crystal  space group  experiment  theory  optical dielectric constant calculated with r2SCAN
Dy2O3  Pnma  Dy2O3 (Ia-3): electronic permittivity 3.42 (optical region, evaporated thin film)  r2SCAN  4.46